DFT results

According to HSE06, a defect pair of a Li dopant on a Ga site and a Fe dopant on a Ga site in monoclinic gallia has a transition level ε(+2/+1) measured from the VBM of 0.42 eV, a transition level ε(+2/+1) measured down from the CBM of 3.76 eV, a transition level ε(+1/0) measured from the VBM of 1.09 eV, a transition level ε(+1/0) measured down from the CBM of 3.09 eV, a transition level ε(0/-1) measured from the VBM of 1.31 eV and a transition level ε(0/-1) measured down from the CBM of 2.88 eV.

At the r2SCAN+U+rVV10 level, the (001) surface of TiOCl (space group Pmmn) (ending in Cl over Ti) shows an energy per unit area to cleave the crystal of 14.9 meV/Å^2 and a direction-averaged surface stress (tensile positive) of 0.0 N/m.

According to r2SCAN with HSE06 band edges, Ba vacancy in BaSc2Si3O10 (space group P21/m) has a number of unpaired spins in charge state +2 of 0.00, a number of unpaired spins in charge state -1 of 1 and a number of unpaired spins in charge state -2 of 0.00.

According to r2SCAN+U, the (10-2) facet of triclinic SrCo(CO3)2 (space group #2) (top layer O, then O and SrCoC2O2, from the bulk band edges) has an ionisation energy of 5.9 eV.

At the r2SCAN level, the (001) facet of monoclinic LaCuMgSe3 (space group #11) (top layer Se, then MgSe, from the bulk band edges) shows a conduction band minimum below the vacuum level of 4.1 eV.

According to r2SCAN, the (102) facet of tetragonal ZnBe3O4 (space group #121) (top layer O, then ZnBe3O2, from the bulk band edges) has a conduction band minimum below the vacuum level of 1.7 eV.

At the HSE06 level, an Er dopant on a Ba site in tetragonal BaZnPF (space group #129) (remark: further charges may be stable; 4f levels left out) shows a transition level ε(+1/0) measured from the VBM of 1.21 eV and a transition level ε(+1/0) measured down from the CBM of 0.01 eV.

At the r2SCAN level, a defect pair of a F interstitial and a Si dopant on a Zr site in monoclinic zirconium oxide (space group #14) (remark: some electrons of Si_Zr–F_i(-3) may be the host's own; Si_Zr–F_i can rearrange into a lower defect; some electrons of Si_Zr(-2) may be the host's own; F_i can rearrange into a lower defect) shows a binding energy of the complex ((Si_Zr–F_i)′′′ from Si_Zr′′ + F_i′, isolated defects minus complex) of 0.07 eV.